| Compound | System | Functional | Remark | Result |
|---|---|---|---|---|
| non-crystalline In-Ga oxide of metal composition In:Ga = 1:5 | O atom (bonded to 1 In and 2 Ga; 3.60 Å from the defect) at interstitial H (charge -1; as H on metal; nearest metals In at 1.7 Å, Ga at 2.3 Å, Ga at 2.7 Å, Ga at 2.9 Å and Ga at 3.0 Å) | HSE06 on r²SCAN geometries | such values missed their lab check; a learned potential made the glass; usually not the lowest form at this charge; includes a lasting rearrangement of the glass | ¹⁷O QCC (C_Q) 5.07 MHz |
| amorphous In-Ga-Zn oxide (In:Ga:Zn = 1:4:1) | O atom (bonded to 3 In and 1 Ga at 2.00 to 2.30 Å), defect-free, quenched sample 8 | r²SCAN with semicore states | such values missed their lab check; a learned potential made the glass | ¹⁷O QCC (C_Q) 3.30 MHz |
| amorphous indium gallium zinc oxide with an atomic ratio of In:Ga:Zn = 2:3:1 | O atom (bonded to 2 In and 1 Ga; 3.50 Å from the defect) at an O vacancy (charge 0; the missing O was bonded to 2 In and 2 Ga; nearest metals In at 1.9 Å, Ga at 1.9 Å, Ga at 2.4 Å, In at 2.4 Å and In at 3.6 Å) | DFT (r2SCAN) | such values missed their lab check; a learned potential made the glass | ¹⁷O QCC (C_Q) 4.69 MHz; quadrupolar asymmetry parameter ηQ 0.79 |
| amorphous indium gallium zinc oxide with an atomic ratio of In:Ga:Zn = 1:2:1 | O atom (bonded to 2 Ga and 2 Zn at 1.84 to 2.09 Å), non-defective cell, melt-quench realization 5 | LAK on r²SCAN geometries | such values missed their lab check; a learned potential made the glass | ¹⁷O QCC (C_Q) -2.51 MHz |
| non-crystalline In-Zn oxide of metal composition In:Zn = 2:1 | O atom (bonded to 2 In and 2 Zn; 3.81 Å from the defect) at interstitial H (charge +1; as a hydroxyl; nearest metals Zn at 2.4 Å, In at 2.5 Å, In at 2.6 Å, In at 2.7 Å and Zn at 2.8 Å) | LAK on r²SCAN geometries | such values missed their lab check; a learned potential made the glass | ¹⁷O QCC (C_Q) 2.16 MHz |
| non-crystalline In-Ga oxide of metal composition In:Ga = 2:1 | O atom (bonded to 3 In and 1 Ga; to 2 In and 1 Ga without the defect; 2.42 Å from the defect) at interstitial H (charge -1; as H on metal; nearest metals In at 1.9 Å, In at 1.9 Å, Ga at 2.3 Å, In at 3.2 Å and Ga at 3.3 Å) | LAK on r²SCAN geometries | such values missed their lab check; a learned potential made the glass; usually not the lowest form at this charge | ¹⁷O QCC (C_Q) -2.49 MHz |
| amorphous indium gallium zinc oxide with an atomic ratio of In:Ga:Zn = 3:1:1 | O atom (bonded to 3 In; 2.96 Å from the defect) at interstitial H (charge -1; as H on metal; nearest metals In at 1.8 Å, In at 2.0 Å, Ga at 3.2 Å, Zn at 3.3 Å and Ga at 3.5 Å) | DFT (r2SCAN) | such values missed their lab check; a learned potential made the glass; usually not the lowest form at this charge | ¹⁷O QCC (C_Q) 5.95 MHz; quadrupolar asymmetry parameter ηQ 0.68 |
| non-crystalline Ga-Zn oxide of metal composition Ga:Zn = 1:5 | O atom (bonded to 4 Zn at 1.92 to 2.00 Å) (the lower in coupling of 2 such), non-defective cell, melt-quench realization 7 | LAK on r²SCAN geometries | such values missed their lab check; a learned potential made the glass; the sign means little, as η is near 1 | ¹⁷O QCC (C_Q) 2.03 MHz |
| amorphous indium gallium zinc oxide with an atomic ratio of In:Ga:Zn = 2:1:2 | O atom (bonded to 1 In and 3 Zn; 3.47 Å from the defect) at an O vacancy (charge 0; the missing O was bonded to 1 In, 1 Ga and 1 Zn; nearest metals Ga at 1.7 Å, Zn at 1.8 Å, Zn at 2.6 Å, In at 2.9 Å and Ga at 3.7 Å) | LAK on r²SCAN geometries | such values missed their lab check; a learned potential made the glass | ¹⁷O QCC (C_Q) -2.09 MHz |
| amorphous indium gallium zinc oxide with an atomic ratio of In:Ga:Zn = 1:3:6 | O atom (bonded to 1 In, 2 Ga and 1 Zn at 1.87 to 2.28 Å), non-defective cell, melt-quench realization 6 | LAK on r²SCAN geometries | such values missed their lab check; a learned potential made the glass | ¹⁷O QCC (C_Q) -1.59 MHz |
| amorphous In-Ga oxide (In:Ga = 1:1) | O atom (bonded to 4 In at 2.10 to 2.59 Å), defect-free, quenched sample 5 | LAK on r²SCAN geometries | such values missed their lab check; a learned potential made the glass | ¹⁷O QCC (C_Q) 4.26 MHz |
| non-crystalline In-Ga oxide of metal composition In:Ga = 1:2 | O atom (bonded to 1 In and 2 Ga; 2.91 Å from the defect) at interstitial H (charge -1; as H on metal; nearest metals In at 1.7 Å, In at 2.3 Å, Ga at 3.0 Å, In at 3.1 Å and Ga at 3.1 Å) | DFT (r2SCAN) | such values missed their lab check; a learned potential made the glass; usually not the lowest form at this charge | ¹⁷O QCC (C_Q) 4.45 MHz; quadrupolar asymmetry parameter ηQ 0.56 |
| amorphous In-Ga-Zn oxide (In:Ga:Zn = 3:2:1) | O atom (of a hydroxyl; neighbours Ga at 1.96 Å (which has 4 O), In at 2.17 Å (6 O); H at 0.973 Å; 0.97 Å from the defect) at interstitial H (charge -1; as a hydroxyl; nearest metals Ga at 2.5 Å, In at 2.6 Å, Zn at 2.6 Å, Zn at 3.0 Å and In at 3.1 Å) | LAK on r²SCAN geometries | such values missed their lab check; a learned potential made the glass; it may ionize in a larger cell; metals trap two of the electrons, and in HSE06 such forms are almost never as stable as charge +1; includes a lasting rearrangement of the glass | ¹⁷O QCC (C_Q) -6.53 MHz; quadrupolar asymmetry parameter ηQ 0.58 |
| amorphous In-Ga-Zn oxide (In:Ga:Zn = 4:1:1) | O atom (bonded to 3 In at 2.04 to 2.23 Å), defect-free, quenched sample 6 | LAK on r²SCAN geometries | such values missed their lab check; a learned potential made the glass | ¹⁷O QCC (C_Q) 4.88 MHz |
| non-crystalline Ga-Zn oxide of metal composition Ga:Zn = 1:1 | O atom (bonded to 2 Ga and 1 Zn at 1.84 to 2.02 Å), non-defective cell, melt-quench realization 5 | LAK on r²SCAN geometries | such values missed their lab check; a learned potential made the glass | ¹⁷O QCC (C_Q) 5.07 MHz |
| amorphous indium gallium zinc oxide with an atomic ratio of In:Ga:Zn = 2:1:3 | O atom (bonded to 2 In and 1 Ga; 2.74 Å from the defect) at an O vacancy (charge +2; the missing O was bonded to 2 In and 1 Zn; nearest metals Zn at 2.4 Å, Zn at 2.6 Å, In at 2.7 Å, In at 3.0 Å and In at 3.1 Å) | DFT (r2SCAN) | such values missed their lab check; a learned potential made the glass; the sign means little, as η is near 1 | ¹⁷O QCC (C_Q) 4.85 MHz; quadrupolar asymmetry parameter ηQ 0.99 |